DFT results

Compound  Space group  System  Theory  Remark  m_e* [m0]  lab value
Mg6O5S  P2/m  -2.25% uniaxial strain along [010]  DFT-LDA  -  0.31  -
tetragonal HfTiO4  P-4m2  -  DFT-LDA  doubtful  0.96  -
Mg7S6Se  Imm2  -  DFT (PBEsol)  -  0.24  -
monoclinic Sr2HfZrO6  P21/c  biaxially strained by +2.4% in the (001) plane, cell otherwise fixed  DFT (PBE)  -  0.68  -
tetragonal Cs2SrV4O12  P4/mmm  -  DFT (PBEsol)  -  2.20  -
monoclinic In3Ga5N8  Pm  -  PW91  -  0.08  -
cotunnite-type PbF2  -  -  DFT (PBEsol)  -  0.88  -
monoclinic LaBi3O8  Cm  +1.5% (100) biaxial strain  DFT (PBEsol)  -  1.79  -
orthorhombic Sn9Si3O16  C222  +1.5% (001) biaxial strain  r2SCAN+rVV10  -  0.52  -
orthorhombic Ba2ZnS3  Pnma  -1% (001) biaxial strain  WC  -  0.52  -
ZnCr2O4  I41/amd  -  DFT-LDA  doubtful  0.92  -
trigonal WMo3S3Se5  P3m1  biaxially strained by +2.4% in the (0001) plane, cell otherwise fixed  rev-vdW-DF2  doubtful: the gap is so narrow that the bands may be inverted  0.80  -
tetragonal CaMgNCl  I-4m2  -  r2SCAN meta-GGA  -  0.26  -
MgZrTiO5  Amm2  +1.5% shear strain between [100] and [010]  r2SCAN meta-GGA  doubtful  2.94  -
BiSbTe3  -  two-dimensional (2D) nanosheet, strained +0.5% along both in-plane axes  DFT (PBE)  -  0.10  -
monoclinic Pb4S3Te  Cm  -  revPBE  -  0.99  -
tetragonal AlNbO4  P-4m2  -  revPBE  doubtful  0.72  -
Ga2Al3Sb5  Imm2  -1.5% biaxial strain in the (100) plane  rSCAN  -  0.17  -
In2Al3As5  R3m  +3% biaxial strain in the (0001) plane, other dimensions held  DFT (PBE)  -  0.05  -
MoSe2  -  two-dimensional (2D) nanosheet  DFT (PBEsol)  doubtful  0.54  -
Al4AsSb2P  Pm  -  DFT (PBEsol)  -  0.13  -
monoclinic Sb2Cl3Br3  Pm  -  r2SCAN meta-GGA  doubtful  1.67  -
CdAl2Se2Te2  Ama2  C2 order with 50% unlike pairs  PW91  -  0.21  -
trigonal W4SSe7  P3m1  +0.8% (0001) biaxial strain  DFT-LDA  -  0.48  -
cubic Cs2RbInF6  Fm-3m  ε_[111] = -3%, uniaxial  PBE+D3(BJ)  -  0.51  -
orthorhombic Li2CdSnS4  Pmn21  +1.2% (001) biaxial strain  rev-vdW-DF2  -  0.25  -
monoclinic ZrSi5N8  Pm  -  DFT (PBE)  -  1.09  -
rhombohedral Bi2Se3  R-3m  -  r2SCAN+D3(BJ)  -  0.13  electron mass 0.16 m_e (density-of-states, from transport, extrapolated to band edge)
monoclinic B3Al2P5  C2  -  DFT (PBE)  -  0.35  -
Mo2SSe2Te  Cm  -  PBE+D3(BJ)  doubtful  0.67  -
Hf2SSe3  P3m1  +2.4% uniaxial strain along [11-20], other dimensions held  PBE+D3(BJ)  -  0.46  -
tetragonal SrPbSnTiO6  I-4  +0.75% (100) biaxial strain  DFT-LDA  doubtful  0.62  -